According to GGA-PBEsol, the point defect As_C (5-fold site) in rhombohedral aluminium carbide in R-3m, rhombohedral (+1.5% (0001) epitaxial strain, dopant fraction 1/12) has a substitution energy of 2.6 eV.

At the GGA-PBEsol level, the point defect Bi_Nb in HfNbN2 in P-3m1, trigonal (1 out of 8) (remark: doubtful: it includes the strain energy of another functional's geometry) shows a substitution energy of 6.6 eV.

According to r²SCAN+rVV10, the point defect As_Se in ordered W0.25Mo0.75Se0.5Te1.5 in Imm2, orthorhombic (1 out of 4) (remark: doubtful: it includes the strain energy of another functional's geometry) has a substitution energy of 1.3 eV.

According to PET-MAD-S 1.6+D3(BJ) (machine-learned potential), the point defect Ta_Pb in Ba2PbHfO6 in Fm-3m, cubic (1 out of 4) has a substitution energy of -7.9 eV.

At the r²SCAN+D3(BJ) level, P substituting for S (next to 3 Mo) in TiMoS4 in P-6m2 (1 in 16) shows a substitution energy of 1.8 eV.

At the r²SCAN level, the point defect Al_Si (site 2 of 4) in ordered Ge0.5SiSn0.5C in P3m1, trigonal (1 out of 12) shows a substitution energy of 0.0 eV.

According to SevenNet-l3i5 (machine-learned potential), the point defect Pt_Fe in bcc iron (1 out of 32) has a substitution energy of -1.4 eV.

At the PBE+D3(BJ) level, the point defect Fe_Mo in ordered W0.5Mo0.5Se2 in P-6m2, hexagonal (-1.6% (0001) epitaxial strain, dopant fraction 1/4) shows a substitution energy of 2.3 eV.

At the GGA-PBE level, P substituting for O (site 7 of 8) in MgZn7O8 in P3m1 (1 in 24) (remark: doubtful: it includes the strain energy of another functional's geometry) shows a substitution energy of 4.5 eV.

According to GGA-PBEsol, the point defect Bi_Cd (next to 4 Br and 2 S) in CdSbS2Br in C2/m, monoclinic (1 out of 6) has a substitution energy of 1.4 eV.

According to optB88-vdW, N substituting for S in Nb2SSe3 in P3m1 (1 in 4) (remark: doubtful: it includes the strain energy of another functional's geometry) has a substitution energy of 1.3 eV.

At the DFT-LDA level, the point defect Sn_Al in aluminum antimonide in P3m1, trigonal (1 out of 18) (remark: doubtful: it includes the strain energy of another functional's geometry) shows a substitution energy of 1.1 eV.